Computed values

According to HSE06+D3, HfBr4 in P2/c, monoclinic has an average volume per atom of 34 Å³/atom.
According to EAM (force field), Fe2Co2Ni3Pt in Fmmm has a VRH shear modulus G of 58.75 GPa, a Hill Young's modulus E_H of 158.6 GPa, a highest Γ-point phonon frequency of the simulation cell of 300.1 cm-1, a ΔH_mix relative to FeCoNi2 (P4/mmm) and FeCoPt2 (P4/mmm) of -9.916 meV atom⁻¹, a Poisson's ratio (Voigt–Reuss–Hill average) of 0.350 and a longitudinal wave velocity of the polycrystalline aggregate of 4.812 km s⁻¹.
According to LDA, Rh3Cu in P4/mmm (on the lattice of Ag3Cu) has a DOS near E_F (about ±0.2 eV) of 1.340 states/eV per atom.
At the PET-OMat-S (machine-learned potential) level, Pb2ZnMgAs4 in I-4, tetragonal (remark: without LO-TO splitting) shows a highest phonon wavenumber at q = 0 (without LO–TO splitting) of 283 cm-1.
At the HSE level, GaCuPtLa in R3m, rhombohedral shows a formation energy from the elements of -0.8 eV atom⁻¹.
At the GAM level, Ni6BSn2 in Fm-3m (remark: without LO-TO splitting) shows a highest phonon wavenumber at q = 0 (without LO–TO splitting) of 699 cm-1.
At the HSE12s level, ZnLi3 in P-6m2, hexagonal shows a calculated energy gap of 0.0 eV.
At the optB88-vdW level, Sr4Ba3O7 in Immm, orthorhombic (uniaxial [001] strain of -1.2%) shows an average volume per atom of 19 Å³/atom.
At the SevenNet-l3i5 (machine-learned potential) level, orthorhombic IrV (-1.5% [100] uniaxial strain, lateral dimensions fixed) (remark: doubtful: it relaxed to a cell whose proportions differ from the given one's by over 8%) shows an E_strain of 2.825 meV atom⁻¹ and a uniaxial stress (tension positive) of -4.408 GPa.
According to r²SCAN, WCu2Ag in P4/mmm has an average volume per atom of 14 Å³/atom.
At the HSE level, Zn2NiPd3 in P4/mmm, tetragonal shows an average volume per atom of 14 Å³/atom.
According to PBEsol+DMFT, SnRh3 in P6_3/mmc, hexagonal has a highest long-lived on-site d-electron moment in the paramagnetic (PM) phase of 0.081 μB, a largest instantaneous d-shell moment m_inst of 1.240 μB and a m*/m_band of 1.177.
At the GGA-PBEsol level, SnCuHf in P6_3mc, hexagonal shows a DOS near E_F (about ±0.2 eV) of 0.382 states/eV per atom.
According to r²SCAN, AlCdPSe in R3m, rhombohedral has a frequency of the lowest Γ-point optical mode (negative values denote imaginary frequencies) of 64.86 cm-1.
According to r²SCAN, Al4NiLaGe2 in R-3m, rhombohedral ((0001) biaxial strain, ε = +1%) has a DOS near E_F (about ±0.2 eV) of 0.206 states/eV per atom, an E_strain of 2.329 meV atom⁻¹ and a mean in-plane stress (negative in compression) of 1.903 GPa.
At the AM05 level, MnGa2Al6 in P-62m shows an average volume per atom of 15 Å³/atom.